Simulation summary

SnGe11 (space group R3)
functional: r2SCAN+D3(BJ)
DOS within ~0.4 eV of EF: 0.035 states/eV per atom

HfRhGe (space group P31m), neutral Rh-on-Hf antisite, 27-atom cell, from the pure elements
functional: DFT (PBEsol)
defect formation enthalpy ΔHf: 1.39 eV